α-cristobalite SiO2(101) surface with 4.9 single silanol groups per nm², C atom (in C4H10AlO4; bonded to 2 H, O and Al) of the adsorbed product of the step O-AlMe(OiPr)* + O3 → O-Al(OiPr)(CH2-OOOH)* (earlier: AlMe2(OiPr) monomer binds at O-H and loses Me as CH4), θ = 0.61 nm⁻² / HSE06 ΔSCF on r2SCAN+rVV10 geometries (remark: its lab check passed, but had no case like this; the product may have lower forms) / carbon 1s ionisation energy referred to the adsorbate-free surface's vacuum level after calibration against a single measured line: 291.13 eV
O(2×2)/Ru(0001) surface with hcp-site O at 1/4 ML coverage, C atom (bonded to 2 O and C) of intact adsorbed acetic acid, θ = 0.99 nm⁻² / PBEsol ΔSCF on r2SCAN+rVV10 geometries / C 1s BE (vs. E_F, one-point calibration to experiment): 287.58 eV